* O at the asymmetric 35.4° grain boundary (1 -4 1)/(-11 -4 5) (Σ27) in bcc Mo, lowest arrangement found, 6.33 solute atoms per nm²: RPBE (remark: not checked against measurements; the solute changed the boundary's structure) segregation energy from its most stable site in bulk Mo (negative if bound) (mean per solute atom) -2.77 eV